Calculated properties

| compound | space group | theory | average partial charge on titanium by Bader partitioning [e] | average partial charge on ruthenium by Bader partitioning [e] | average partial charge on arsenic by Bader partitioning [e] |
|---|---|---|---|---|---|
| TiRuAs | Pnma | r2SCAN | 1.43 | -0.63 | -0.79 |